Nb$_{3}$V$_{3}$Pt$_{2}$ (10$\bar{1}$0) in R32, 10.1 Å film by PBEsol => γ$_{surf}$ 2.83 J/m^2
CoNiPtSi3 in Pm by PET-OMat-S (machine-learned potential) => VRH shear modulus G 65.84 GPa, Hill Young's modulus E$_{H}$ 176.6 GPa, Γ-point frequency of the computational cell's topmost phonon branch 426.4 cm^-1, energy of mixing ΔE$_{mix}$ (reference states: CoNi$_{2}$Si$_{3}$ and CoPt$_{2}$Si$_{3}$, both in space group P21/m) 10.02 meV atom⁻¹, Poisson's ratio (Hill) 0.341, longitudinal sound velocity v$_{l}$ (polycrystalline) 5.592 km/s